First-principles data

Formula & Case & Functional & Remark & Result \\
\hline
3C-SiC (F-43m) with Bi on 3.12% of the C sites (1.5×10²¹ cm⁻³) & periodic array of neutral dopants, at the undoped r2SCAN lattice, no spin-orbit coupling & r2SCAN & the same calculation in HSE06 missed its lab check & theoretical E$_{g}$(charged) − E$_{g}$(neutral) for the undoped host with as many extra electrons in jellium -0.013 eV; optical effective mass of the undoped host with the same number of electrons added in a jellium background 0.371 m_0; bare plasma frequency ω$_{p}$ of the dopant-free host with equally many electrons in jellium 2.37 eV \\
heavily doped SiGe (F-43m) with 1.56% substitution of Si by Al ([Al] = 3.7×10²⁰ cm⁻³) & ordered alloy, periodic array of neutral dopants, at the undoped r2SCAN lattice, no spin-orbit coupling & r2SCAN & the same calculation in HSE06 missed its lab check & theoretical bandgap shift of the undoped host with the same number of holes and a uniform compensating background 0.008 eV; optical effective mass of the undoped host with the same number of holes in a jellium background 0.299 m_0; unscreened plasma energy of the pristine host with as many holes and a uniform compensating background charge 1.30 eV \\